Calculated properties

Q: What does r2SCAN meta-GGA give for a vacant O site near the interface of SiO2 on 4H-SiC (0001) and (000-1) (3.1 Å into the amorphous SiO2 from interface 1, the Si face, (0001), of 4H-SiC against SiO2, total charge 0, reaction: Si-Si + HF → Si-F + H-Si) (remark: one path at one site in one model; not checked against measurements)?
A: The forward barrier height is 0.57 eV, the barrier height for the reverse reaction is 2.45 eV and the ΔE = E_final − E_initial is -1.89 eV.

Q: What does RPBE give for a Si•(O₂Si) dangling bond near the Si(110)/SiO2 boundary (1.4 Å into the amorphous SiO2 from interface 1, total charge 0, reaction: Si-F + H2O → Si-OH + HF) (remark: one path at one site in one model; a route with other bond changes is lower; not checked against measurements)?
A: The forward barrier height is 1.77 eV.